First-principles data

Formula & Case & Method & Remark & Result \\
\hline
amorphous ternary oxide containing gallium and zinc in a mole ratio of 2 to 1 & O atom (bonded to 3 Ga; 3.30 Å from the defect) at an O vacancy (charge +2; the missing O was bonded to 2 Ga and 2 Zn; nearest metals Ga at 2.1 Å, Ga at 2.3 Å, Zn at 2.4 Å, Zn at 2.7 Å and Ga at 3.6 Å) & DFT (r2SCAN) & such values missed their lab check; a learned potential made the glass & quadrupole coupling C_Q of ¹⁷O 5.42 MHz; field-gradient asymmetry η 0.19 \\
Mg₁ on bare wurtzite ZnO(10$\bar{1}$0) & - & transition-state theory on HSE06//r2SCAN+rVV10 with r2SCAN+rVV10's prefactor & the same calculation in r2SCAN+rVV10 missed its lab check on barriers; the adatom is metastable, as it's lower once it enters or rearranges the surface; only a scale, as the barrier is under 3 kT & rate per path of hopping in the easiest direction (250 °C) 4.1e+11 s⁻¹; rate per path of hopping in the easiest direction (400 °C) 7.4e+11 s⁻¹ \\